First-principles data

* Zr10FeSb5 (C2, no. 5), titanium-for-zirconium substitution (6-fold site), substitution level 1/20: HSE06 hybrid DFT (remark: doubtful: it includes the strain energy of another functional's geometry) substitution energy 0.04 eV
* Hf3W2Ti3Si8 (Pm, no. 6), gallium-for-silicon substitution (site 8 of 8), substitution level 1/16: PET-OMat-S (machine-learned potential) substitution energy 0.40 eV
* SrAg2SiTe4 (I222, no. 23), gallium-for-silicon substitution, substitution level 1/4: vdW-DF3-opt2 (remark: doubtful: it includes the strain energy of another functional's geometry) substitution energy -0.78 eV
* Mg2Pt6B (Fm-3m, no. 225), cadmium-for-magnesium substitution, substitution level 1/8: r2SCAN meta-GGA substitution energy 1.39 eV
* La4GeBiTe2 (P2/m, no. 10), molybdenum-for-bismuth substitution, substitution level 1/4: PET-MAD-S 1.6 (machine-learned potential) substitution energy 5.42 eV
* BaPtGe3 (I4mm, no. 107), bismuth-for-germanium substitution (5-fold site), substitution level 1/15: PET-OMat-S (machine-learned potential) substitution energy 0.44 eV
* Zr4NiGa (I422, no. 97), manganese-for-nickel substitution, substitution level 1/4: HSE06 hybrid DFT (remark: doubtful: it includes the strain energy of another functional's geometry) substitution energy 1.35 eV
* TiO2(B) (C2/m), V substituting for Ti (5-fold site), 1 in 12: r2SCAN meta-GGA substitution energy 2.14 eV
* Ti2ZnSn (I4/mmm), Zr substituting for Ti, 1 in 18: GGA-PBEsol substitution energy -0.05 eV
* Ca2Ru2O7 (I4_1/amd, no. 141), arsenic-for-ruthenium substitution, substitution level 1/8: GGA-PBEsol substitution energy -0.72 eV
* rock-salt HfN (Fm-3m, no. 225), platinum-for-hafnium substitution, substitution level 1/16: GGA-PBEsol (remark: doubtful) substitution energy 5.41 eV
* Sn7Ge2Si5 (Imm2, no. 44), arsenic-for-tin substitution (site 6 of 7), substitution level 1/14: PET-MAD-S 1.6 (machine-learned potential) substitution energy 0.08 eV